Calculated properties

Crystal  Space group  Functional  B0 [GPa]
Ruddlesden-Popper Sr2HfO4  I4/mmm  r²SCAN  133
triclinic La2MnN3  P1  r²SCAN  126
monoclinic InSn4Bi  C2/m  r²SCAN+rVV10  38
hexagonal Hf2Ta2VAlC4  P63/mmc  r²SCAN  214